{"formula": "monoclinic zirconium(IV) oxide", "case": "Hᵢ-Al_Zr associate, charge -1, spin 1/2, about C1 symmetry, nucleus: Zr with 7 O at 2.05 to 2.30 Å, 5.79 Å from the atom with the most spin", "xc": "DD-PBE0 on HSE06 geometries", "remark": "not checked against measurements; this charge is never the stable one", "e²qQ/h (⁹¹Zr) [MHz]": -24.8}